According to r²SCAN+rVV10 with HSE06 band edges, monoclinic Ga2Se3(010) on tetragonal CuGaSe2(110) has a valence band offset of Ga2Se3 with respect to CuGaSe2 of -0.675 eV and a conduction band offset of Ga2Se3 with respect to CuGaSe2 of 0.0173 eV. According to r²SCAN+rVV10, cubic CoSi2(111)/orthorhombic Zn2SnO4(001) [spinel (100)] has a minimum distance across the interface d_min of 1.64 Å and an interface dipole potential step ΔV of 0.951 eV. At the r²SCAN+rVV10 level, δ-NbN(100)/tetragonal ZnGa2Te4(001) (remark: this method failed a lab check: work of separation) shows an ideal work of separation (W_sep) of 1.32 J/m². According to HSE06 hybrid DFT, Cd4SeS3 (Pmn21) has a computed smallest direct gap of 2.01 eV and a bandgap calculated with spin–orbit coupling (SOC) of 1.95 eV. At the r²SCAN with HSE06 band edges level, NiSi on SiGe(110) shows an n-type Schottky barrier of 0.635 eV and a p-type Schottky barrier of 0.400 eV. According to r²SCAN+rVV10 with HSE06 band edges, a hexagonal Nd(0001) contact on scheelite-type CaZnF4(112) (remark: this method failed a lab check: a barrier's change between two metals on one substrate; 4f levels left out) has an n-type Schottky barrier of 0.440 eV and a p-type Schottky barrier of 7.38 eV. At the HSE06 + spin-orbit coupling level, the ZnO/Zn0.625Mg0.375O heterojunction (substrate: ZnO(10−10)) shows a conduction band offset of Zn0.625Mg0.375O with respect to ZnO of 0.490 eV, a computed band gap of ZnO of 2.47 eV and a computed band gap of Zn0.625Mg0.375O of 3.31 eV. At the r²SCAN+rVV10 with HSE06 band edges level, a rutile IrO2(110) contact on orthorhombic Ag2SO4(111) (remark: this method failed a lab check: a barrier's change between two metals on one substrate) shows an n-type Schottky barrier of 1.48 eV and a p-type Schottky barrier of 1.69 eV. At the r²SCAN+rVV10 level, bcc Ta(111)/α-GaGeTe(0001) (remark: this method failed a lab check: work of separation) shows an ideal work of separation (W_sep) of 1.63 J/m². At the HSE06 hybrid DFT level, Ge5Te4Se (I4/mmm) shows a minimum vertical separation between the two lowest conduction bands near the CBM (HSE06, up to 5 eV) of 0.05 eV. At the r²SCAN+rVV10 level, Mo(110) on top of spinel-type ZnAl2O4(001) shows an equilibrium interfacial distance d_0 of 2.16 Å. At the r²SCAN+rVV10 level, cubic HfO2(111)/trigonal Mg3Nb6O11(10-10), fit 2 shows an ideal work of separation (W_sep) of 2.26 J/m², a minimum distance across the interface d_min of 2.01 Å and an interface dipole potential step ΔV of -0.112 eV. At the r²SCAN+rVV10 level, rhombohedral Bi2GeTe4(0001)/trigonal SrMg2N2(0001) shows an ideal work of separation (W_sep) of 0.507 J/m², a minimum distance across the interface d_min of 2.91 Å and an interface dipole potential step ΔV of 0.823 eV. According to r²SCAN+rVV10, Ru(0001) on top of β-YF3-type YF3(010) (remark: this method failed a lab check: a work of adhesion's change between two substrates) has a separation work of 0.460 J/m², a W_ad (capped at 2γ_metal) of 0.459 J/m² and a contact angle (CA) of 149 deg. According to r²SCAN+rVV10, monoclinic SrGeO3(11-1)/cubic LiCl(100) has an ideal work of separation (W_sep) of 0.502 J/m², a minimum distance across the interface d_min of 1.80 Å and an interface dipole potential step ΔV of -0.0428 eV. According to r²SCAN+rVV10 with HSE06 band edges, Pd(001) on top of rhombohedral oxyfluoride-type YOF(0001) has an n-type Schottky barrier of 3.59 eV.